## metal-ferroelectric-metal stack of (001)-oriented P4mm PbTiO3 and Al(001) electrodes at zero bias, 17 cation planes thick, ending in PbO, fcc Al strained to fit the film, abrupt single-domain model, at the interface that the polarization points toward
r²SCAN+rVV10 results
remark: not checked against measurements
areal density of contacts from the film's Pb to the electrode's Al: 6.6 per nm²
shortest length of contacts from the film's Pb to the electrode's Al: 2.90 Å
mean length of contacts from the film's Pb to the electrode's Al: 2.90 Å